compound & space group & system & theory & remark & result \\
\hline
Sn5Ge11 & Pm & Si substituting for Sn (site 5 of 5), 1 in 10 & HSE & - & calculated E_LUMO − E_HOMO 0.000 eV \\
HgAsP & R3m & Se at the P position, 1 in 16 & GGA-PBEsol & - & calculated E_LUMO − E_HOMO 0.000 eV \\
Ga₃AlP₃Sb & Amm2 & neutral Sb on the Al site, 32-atom cell & r2SCAN+D4 & - & calculated E_LUMO − E_HOMO 0.000 eV \\
SnGeSi₁₀ & Pmm2 & As at the Si position (site 7 of 10), 1 in 20 & LDA & - & calculated E_LUMO − E_HOMO 0.000 eV \\
graphite (C) & P6₃/mmc & substitutional Zn impurity (site 1 of 2), 1 in 48 & HSE & doubtful: a hybrid seldom loses a moment, so this one has probably kept a false state from its start & calculated E_LUMO − E_HOMO 0.000 eV; total magnetization of the cell 0.000 Bohr magnetons; max. atomic spin moment m_s 0.069 Bohr magnetons \\
ordered In₀.₂Ga₀.₈N & Cm & Mn at the Ga position (site 3 of 4), 1 in 12 & BEEF-vdW & doubtful & calculated E_LUMO − E_HOMO 0.114 eV \\
Sr₂FeAuO₆ & R3̄ & La at the Sr position, 1 in 6 & r2SCAN+rVV10 & not the ground state & calculated E_LUMO − E_HOMO 0.000 eV \\
SnCl₂ & C2/m & neutral Sn vacancy defect (6-fold site), 27-atom cell & r2SCAN+rVV10 & - & calculated E_LUMO − E_HOMO 1.429 eV \\
trigonal LiNbO₃ & - & Pd at the Li position, 1 in 14 & sX-LDA & - & calculated E_LUMO − E_HOMO 2.112 eV; total magnetization of the cell 1 Bohr magnetons; max. atomic spin moment m_s 0.859 Bohr magnetons \\
tetragonal KNbO₃ & - & Ni at the Nb position, 16.7% Ni & HSE & - & calculated E_LUMO − E_HOMO 0.000 eV \\
W₃MoSe₄Te₄ & P6̄m2 & Nb at the Mo position, 1 in 4 & HSE & - & calculated E_LUMO − E_HOMO 0.000 eV \\
Li₂TlGaSe₄ & I4̄ & neutral Ga vacancy defect, 64-atom cell & LDA & - & calculated E_LUMO − E_HOMO 0.060 eV \\
MnV2ZrO6 & R3 & - & HISS & - & calculated E_LUMO − E_HOMO 3.593 eV; max. atomic spin moment m_s 4.386 Bohr magnetons \\
In5AlAs2Sb4 & P1 & neutral As-on-Sb antisite (site 4 of 4), 36-atom cell & optB88-vdW & - & calculated E_LUMO − E_HOMO 0.000 eV \\
HgZn₂O₃ & Fdd2 & Ga at the Zn position (site 1 of 3), 1 in 8 & HSE & - & calculated E_LUMO − E_HOMO 0.000 eV \\
B20 RuGe & P2₁3 & Cl at the Ge position, 25% Cl & GGA-PBEsol & - & calculated E_LUMO − E_HOMO 0.000 eV \\